a-HfO$_2$ with a surface OH coverage of 6.7 per nm², reaction [C6H6N]* + Hf(OiPr)4 → OiPr* + [C6H6N]Hf(OiPr)3 (Hf(OiPr)4 = tetraisopropoxohafnium) at a full inhibitor layer of aniline (bound by aniline + OH* → C6H6N* + H2O; 4.2 per nm²), lateral cell area: 1.19 nm² by rev-vdW-DF2//r2SCAN+rVV10 (remark: not checked against measurements; crowded by its periodic images; from a constrained structure, not a true saddle; one patch of a glass that a learned potential made) -> activation barrier (from the adsorbed state) 1.85 eV